Simulation summary

We ran SevenNet-l3i5 (machine-learned potential) on a 2D form of cerium lanthanum telluride CeLaTe$_{6}$ in Amm2 (layer number N = 1) (remark: doubtful: it includes the strain energy of another functional's geometry) and found that its E$_{f}$ is -1.04 eV per atom.

We ran DFT-LDA on a 2D form of ordered In$_{0.5}$Ga$_{0.5}$S in R3m (layer number N = 1) and found that its theoretical energy band gap is 2.02 eV.

We ran DFT (PBE) on SiGe in P3m1 and found that its lattice constant a is 3.966 Å and its lattice constant c is 9.686 Å.

When CoGeNiSi in Pmc2$_{1}$ is calculated with SevenNet-l3i5 (machine-learned potential), the E$_{f}$ is -0.42 eV per atom.